Calculated properties

When an O atom (bonded to 4 In; to 4 In and 1 Zn without the defect; 2.63 Å from the defect) at an O vacancy holding two H (charge 0; as two H on metals; the missing O was bonded to 2 In and 1 Ga; nearest metals Ga at 1.9 Å, In at 2.0 Å, In at 2.5 Å, Zn at 3.1 Å and Ga at 3.4 Å) in a-InGaZnO4 cooled at a rate of 3 × 10¹² K/s is calculated with r2SCAN (remark: not checked against measurements; a learned potential made the glass; with the core hole its sign may differ), the ΔEB(O 1s, initial state) with respect to the pristine-film O average is 0.14 eV and the initial-state oxygen 1s core-electron binding energy minus that of the same atom without the defect is 0.07 eV.